We ran DFT (r2SCAN) on Ir7Ga [Fm-3m] and found that its density is 20.71 g/cm³, its energy above competing phases is 20 meV/atom, its cohesive energy is 6.68 eV/atom and its states at Fermi level is 0.70 per eV per atom.